formula; space group; theory; result
LuCoRuSn; F-43m, no. 216; r2SCAN; E_f -0.34 eV atom⁻¹
KBeAlF6; C2, no. 5; r2SCAN+rVV10; E_f -3.58 eV atom⁻¹
CdB2O4; P21/c, no. 14; r2SCAN; high-frequency dielectric constant ε∞ (r2SCAN) 3.05
Hf4Mo3Al5; P-6m2, no. 187; r2SCAN; calculated VBM–CBM gap 0.00 eV